Zinc on the silicon site in tetragonal O4 Si1 Zr1 (space group I4₁/amd) (with the pure elements as reservoirs) was studied in rev-vdW-DF2 with HSE06 band edges (remark: not checked against measurements), where its energy of defect formation with the Fermi level at the gap centre equals 6.17 eV and its q minimizing the formation energy E_f(q) at EF = Eg/2 above the VBM equals -2 e.

Bismuth on the barium site in rhombohedral BaTiO₃ (with the pure elements as reservoirs) was studied in DFT-HSE06 (remark: not checked against measurements), where its energy of defect formation with the Fermi level at the gap centre equals 4.28 eV, its q minimizing the formation energy E_f(q) at EF = Eg/2 above the VBM equals 1 e, its defect formation energy of the +1 charge state for EF at the valence band edge equals 2.20 eV and its defect formation energy of the 0 charge state for EF at the valence band edge equals 5.57 eV.

Within rev-vdW-DF2 with HSE06 band edges, a chromium interstitial defect in cubic Al1 As8 Ga7 (space group F-43m) (an ordered alloy, with the pure elements as reservoirs) (remark: a lower state may be missing; not checked against measurements) is found to have an energy of defect formation with the Fermi level at the gap centre of 2.36 eV and a q minimizing the formation energy E_f(q) at EF = Eg/2 above the VBM of 1 e.

Strontium on the dysprosium site in cubic Dy₂O₃ (on the 8a site with 6 O neighbours at a mean 2.28 Å, with the pure elements as reservoirs) was studied in rev-vdW-DF2 with HSE06 band edges (remark: the guest's 4f shell is frozen; not checked against measurements), where its energy of defect formation with the Fermi level at the gap centre equals 2.57 eV and its q minimizing the formation energy E_f(q) at EF = Eg/2 above the VBM equals -1 e.

Within r2SCAN with HSE06 band edges, a titanium interstitial defect in cubic Al1 Ga3 P4 (space group P-43m) (an ordered alloy, with the pure elements as reservoirs) (remark: a lower state may be missing; not checked against measurements) is found to have an energy of defect formation with the Fermi level at the gap centre of 1.61 eV and a q minimizing the formation energy E_f(q) at EF = Eg/2 above the VBM of 1 e.

Within rev-vdW-DF2 with HSE06 band edges, bismuth on the magnesium site in tetragonal Mg1 Se2 Zn1 (space group P-4m2) (an ordered alloy, with the pure elements as reservoirs) (remark: not checked against measurements) is found to have an energy of defect formation with the Fermi level at the gap centre of 2.98 eV and a q minimizing the formation energy E_f(q) at EF = Eg/2 above the VBM of 1 e.

Iron on the indium site in cubic Al3 As4 In1 (space group P-43m) (an ordered alloy, with the pure elements as reservoirs) was studied in r2SCAN with HSE06 band edges (remark: not checked against measurements), where its energy of defect formation with the Fermi level at the gap centre equals 1.50 eV and its q minimizing the formation energy E_f(q) at EF = Eg/2 above the VBM equals 0.00 e.

Within rev-vdW-DF2 with HSE06 band edges, Co on Zr's site in Pb2ZrTiO6 (space group R3m) (with the pure elements as reservoirs) (remark: not checked against measurements) is found to have an energy of defect formation with the Fermi level at the gap centre of 7.19 eV and a q minimizing the formation energy E_f(q) at EF = Eg/2 above the VBM of -1 e.

Within r2SCAN with HSE06 band edges, Er on Bi's site in Aurivillius-phase SrBi2Ta2O9 (space group Cmc21) (with the pure elements as reservoirs) (remark: the guest's 4f shell is frozen; not checked against measurements) is found to have an energy of defect formation with the Fermi level at the gap centre of -5.76 eV and a q minimizing the formation energy E_f(q) at EF = Eg/2 above the VBM of 0.00 e.

Rhodium on the zirconium site in Hf1 O4 Zr1 (space group P2₁) (an ordered alloy, with the pure elements as reservoirs) was studied in DFT-HSE06 (remark: a hybrid suits this metal reservoir poorly; not checked against measurements), where its energy of defect formation with the Fermi level at the gap centre equals 8.83 eV, its q minimizing the formation energy E_f(q) at EF = Eg/2 above the VBM equals -1 e, its defect formation energy of the +2 charge state for EF at the valence band edge equals 8.23 eV, its defect formation energy of the +1 charge state for EF at the valence band edge equals 8.67 eV, its defect formation energy of the 0 charge state for EF at the valence band edge equals 9.79 eV and its defect formation energy of the -1 charge state for EF at the valence band edge equals 11.69 eV.

Phosphorus on the germanium site in triclinic Ge4 S3 Se1 (space group P-1) (an ordered alloy, on the 2i site with 2 S + 1 Se neighbours at a mean 2.47 Å, with the pure elements as reservoirs) was studied in DFT-HSE06 (remark: not checked against measurements), where its energy of defect formation with the Fermi level at the gap centre equals 1.03 eV, its q minimizing the formation energy E_f(q) at EF = Eg/2 above the VBM equals 1 e, its defect formation energy of the +1 charge state for EF at the valence band edge equals 0.21 eV and its defect formation energy of the -1 charge state for EF at the valence band edge equals 2.30 eV.

Bismuth on the selenium site in cristobalite-like GeSe₂ (space group I-42d) (with the pure elements as reservoirs) was studied in DFT-HSE06 (remark: not checked against measurements), where its energy of defect formation with the Fermi level at the gap centre equals 1.39 eV, its q minimizing the formation energy E_f(q) at EF = Eg/2 above the VBM equals 0.00 e, its defect formation energy of the +3 charge state for EF at the valence band edge equals 0.27 eV, its defect formation energy of the +1 charge state for EF at the valence band edge equals 0.31 eV, its defect formation energy of the 0 charge state for EF at the valence band edge equals 1.39 eV and its defect formation energy of the -1 charge state for EF at the valence band edge equals 3.16 eV.

Rh on La's site in rhombohedral LaAlO3 (space group R-3c) (with the pure elements as reservoirs) was studied in DFT-HSE06 (remark: a hybrid suits this metal reservoir poorly; not checked against measurements), where its energy of defect formation with the Fermi level at the gap centre equals 9.12 eV, its q minimizing the formation energy E_f(q) at EF = Eg/2 above the VBM equals -1 e, its defect formation energy of the +3 charge state for EF at the valence band edge equals 7.58 eV, its defect formation energy of the +2 charge state for EF at the valence band edge equals 7.72 eV, its defect formation energy of the 0 charge state for EF at the valence band edge equals 9.29 eV and its defect formation energy of the -1 charge state for EF at the valence band edge equals 11.86 eV.

Yttrium on the zinc site in orthorhombic Mg1 O2 Zn1 (space group Pmc2₁) (an ordered alloy, with the pure elements as reservoirs) was studied in r2SCAN with HSE06 band edges (remark: not checked against measurements), where its energy of defect formation with the Fermi level at the gap centre equals -4.67 eV and its q minimizing the formation energy E_f(q) at EF = Eg/2 above the VBM equals 1 e.

A boron interstitial defect in cubic ZnS (with the pure elements as reservoirs) was studied in DFT-HSE06 (remark: a lower state may be missing; not checked against measurements), where its energy of defect formation with the Fermi level at the gap centre equals 4.31 eV, its q minimizing the formation energy E_f(q) at EF = Eg/2 above the VBM equals 1 e, its defect formation energy of the +3 charge state for EF at the valence band edge equals -0.17 eV, its defect formation energy of the +1 charge state for EF at the valence band edge equals 2.62 eV, its defect formation energy of the 0 charge state for EF at the valence band edge equals 4.84 eV and its defect formation energy of the -1 charge state for EF at the valence band edge equals 7.68 eV.

Interstitial W in Al2SbAs (space group P-4m2) (an ordered alloy, with the pure elements as reservoirs) was studied in r2SCAN+rVV10 with HSE06 band edges (remark: a lower state may be missing; not checked against measurements), where its energy of defect formation with the Fermi level at the gap centre equals 3.64 eV and its q minimizing the formation energy E_f(q) at EF = Eg/2 above the VBM equals 1 e.

Ca on Mg's site in MgZn3Se4 (space group P-43m) (an ordered alloy, with the pure elements as reservoirs) was studied in rev-vdW-DF2 with HSE06 band edges (remark: not checked against measurements), where its energy of defect formation with the Fermi level at the gap centre equals -0.41 eV and its q minimizing the formation energy E_f(q) at EF = Eg/2 above the VBM equals 0.00 e.

Within r2SCAN with HSE06 band edges, lithium on the aluminum site in MgAl₂O₄ spinel (space group Fd-3m) (with the pure elements as reservoirs) (remark: not checked against measurements) is found to have an energy of defect formation with the Fermi level at the gap centre of 4.56 eV and a q minimizing the formation energy E_f(q) at EF = Eg/2 above the VBM of -2 e.

Within rev-vdW-DF2 with HSE06 band edges, scandium on the germanium site in alpha-GeSe (space group Pnma) (with the pure elements as reservoirs) (remark: not checked against measurements) is found to have an energy of defect formation with the Fermi level at the gap centre of -2.31 eV and a q minimizing the formation energy E_f(q) at EF = Eg/2 above the VBM of 1 e.

Within r2SCAN with HSE06 band edges, germanium on the zinc site in cubic Mg1 Se8 Zn7 (space group F-43m) (an ordered alloy, on the 4b site with 4 Se neighbours at a mean 2.47 Å, with the pure elements as reservoirs) (remark: not checked against measurements) is found to have an energy of defect formation with the Fermi level at the gap centre of 2.31 eV and a q minimizing the formation energy E_f(q) at EF = Eg/2 above the VBM of 1 e.

A silver interstitial defect in cubic Al3 Ga1 P4 (space group P-43m) (an ordered alloy, with the pure elements as reservoirs) was studied in rev-vdW-DF2 with HSE06 band edges (remark: a lower state may be missing; not checked against measurements), where its energy of defect formation with the Fermi level at the gap centre equals 2.11 eV and its q minimizing the formation energy E_f(q) at EF = Eg/2 above the VBM equals 1 e.

Within DFT-HSE06, Pb on Ta's site in Ta3N5 (space group Cmcm) (on the 8f site with 6 N neighbours at a mean 2.09 Å, with the pure elements as reservoirs) (remark: a hybrid suits this metal reservoir poorly; not checked against measurements) is found to have an energy of defect formation with the Fermi level at the gap centre of 8.01 eV, a q minimizing the formation energy E_f(q) at EF = Eg/2 above the VBM of -1 e, a defect formation energy of the +3 charge state for EF at the valence band edge of 5.01 eV, a defect formation energy of the -1 charge state for EF at the valence band edge of 9.14 eV and a defect formation energy of the -3 charge state for EF at the valence band edge of 13.55 eV.

Within r2SCAN with HSE06 band edges, rhodium on the calcium site in fluorite CaF₂ (with the pure elements as reservoirs) (remark: not checked against measurements) is found to have an energy of defect formation with the Fermi level at the gap centre of 8.62 eV and a q minimizing the formation energy E_f(q) at EF = Eg/2 above the VBM of 0.00 e.

Within r2SCAN+rVV10 with HSE06 band edges, lithium on the antimony site in monoclinic Bi1 Sb1 Te3 (space group P2/m) (an ordered alloy, with the pure elements as reservoirs) (remark: an unsure finite-size correction; not checked against measurements) is found to have an energy of defect formation with the Fermi level at the gap centre of -1.40 eV and a q minimizing the formation energy E_f(q) at EF = Eg/2 above the VBM of -2 e.